DFT results

According to r2SCAN, BaO₄Tc (space group #88) has an electron density of states mass of 2.3 m_e, an effective density of conduction states at 300 K of 8.5e+19 per cm³, a distance to the next conduction band of its spin of 0.41 eV, a hole mass of 6.3 m_e, a hole density of states mass of 13 m_e and an effective density of valence states at 300 K of 1.1e+21 per cm³.
At the r2SCAN+rVV10 level, Cs2NaDyBr6 (space group Fm-3m) shows an electron density of states mass of 3.7 m_e, an effective density of conduction states at 300 K of 1.8e+20 per cm³, a distance to the next conduction band of 0.00 eV, a hole mass of 1.8 m_e, a hole density of states mass of 7.0 m_e and an effective density of valence states at 300 K of 4.6e+20 per cm³.
At the r2SCAN level, BaF₈HfNa₂ (space group #10) shows an electron density of states mass of 0.72 m_e, an effective density of conduction states at 300 K of 1.5e+19 per cm³, a distance to the next conduction band of 0.44 eV, a hole mass of 2.6 m_e, a hole density of states mass of 7.3 m_e and an effective density of valence states at 300 K of 4.9e+20 per cm³.
According to r2SCAN+rVV10, Se (space group #154) has an electron density of states mass of 1.2 m_e, an effective density of conduction states at 300 K of 3.5e+19 per cm³, a distance to the next conduction band of 0.44 eV, a hole mass of 1.6 m_e, a hole density of states mass of 4.7 m_e and an effective density of valence states at 300 K of 2.6e+20 per cm³. Measurements on Se (trigonal, P3121) find a hole mass of 1.4 m_e (density-of-states).
According to r2SCAN+rVV10, Rb3PrPm2Te6 (space group C2/m) has an electron density of states mass of 1.3 m_e, an effective density of conduction states at 300 K of 3.7e+19 per cm³, a distance to the next conduction band of 0.21 eV, a hole mass of 0.55 m_e, a hole density of states mass of 1.1 m_e and an effective density of valence states at 300 K of 2.8e+19 per cm³.
At the r2SCAN+rVV10 level, FeH₃C₄PO₄ (space group #9) shows an electron density of states mass of 13 m_e, an effective density of conduction states at 300 K of 1.2e+21 per cm³, a distance to the next conduction band of 0.00 eV, a hole mass of 26 m_e, a hole density of states mass of 19 m_e and an effective density of valence states at 300 K of 2.1e+21 per cm³.
At the r2SCAN level, LiS₂Tb (space group #166) shows an electron density of states mass of 1.2 m_e, an effective density of conduction states at 300 K of 3.2e+19 per cm³, a distance to the next conduction band of 3.12 eV, a hole mass of 0.96 m_e, a hole density of states mass of 2.7 m_e and an effective density of valence states at 300 K of 1.1e+20 per cm³.
According to r2SCAN+U, Cr2TiO5 (space group C2/c) has an electron density of states mass of 5.9 m_e, an effective density of conduction states at 300 K of 3.6e+20 per cm³, a distance to the next conduction band of its spin of 0.00 eV, a hole mass of 15 m_e, a hole density of states mass of 18 m_e and an effective density of valence states at 300 K of 1.9e+21 per cm³.
At the r2SCAN+U level, AsCrMnO₆ (space group #102) shows an electron density of states mass of 2.5 m_e, an effective density of conduction states at 300 K of 1e+20 per cm³, a distance to the next conduction band of its spin of 0.00 eV, a distance to the conduction bottom of the other spin of 0.81 eV, a hole mass of 4.6 m_e and a hole density of states mass of 6.0 m_e.
According to r2SCAN, Cd₂O₆TeZn (space group #146) has an electron density of states mass of 0.22 m_e, an effective density of conduction states at 300 K of 2.6e+18 per cm³, a distance to the next conduction band of 3.41 eV, a hole mass of 2.7 m_e, a hole density of states mass of 3.9 m_e and an effective density of valence states at 300 K of 1.9e+20 per cm³.
At the r2SCAN+U level, Fr2NaNiF6 (space group I4/mmm) shows an electron density of states mass of 7.8 m_e, an effective density of conduction states at 300 K of 5.4e+20 per cm³, a distance to the conduction bottom of the other spin of 1.53 eV, a hole mass of 11 m_e, a hole density of states mass of 7.1 m_e and an effective density of valence states at 300 K of 4.8e+20 per cm³.
At the r2SCAN level, CaF₉Pb₂Rb₃ (space group #164) shows an electron density of states mass of 3.1 m_e, an effective density of conduction states at 300 K of 1.4e+20 per cm³, a distance to the next conduction band of 0.08 eV, a hole mass of 1.1 m_e, a hole density of states mass of 1.0 m_e and an effective density of valence states at 300 K of 2.6e+19 per cm³.
According to r2SCAN, perovskite CaO₃Tc has an electron density of states mass of 2.4 m_e, an effective density of conduction states at 300 K of 9.1e+19 per cm³, a distance to the next conduction band of its spin of 0.00 eV, a hole mass of 3.8 m_e, a hole density of states mass of 12 m_e and an effective density of valence states at 300 K of 1e+21 per cm³.
At the r2SCAN level, AmAs₂Cs₂O₈ (space group #141) shows an electron density of states mass of 13 m_e, an effective density of conduction states at 300 K of 1.2e+21 per cm³, a distance to the next conduction band of its spin of 0.00 eV, a distance to the conduction bottom of the other spin of 2.11 eV, a hole mass of 8.2 m_e and a hole density of states mass of 7.0 m_e.
According to r2SCAN+U, F₅FeMn (space group #15) has an electron density of states mass of 13 m_e, an effective density of conduction states at 300 K of 1.2e+21 per cm³, a distance to the next conduction band of its spin of 0.01 eV, a distance to the conduction bottom of the other spin of 3.06 eV, a hole mass of 1.7 m_e and a hole density of states mass of 2.1 m_e.
At the r2SCAN+rVV10 level, Br₄F₂Rb₂Th (space group #12) shows an electron density of states mass of 2.8 m_e, an effective density of conduction states at 300 K of 1.1e+20 per cm³, a distance to the next conduction band of 0.09 eV, a hole mass of 1.6 m_e, a hole density of states mass of 2.6 m_e and an effective density of valence states at 300 K of 1e+20 per cm³.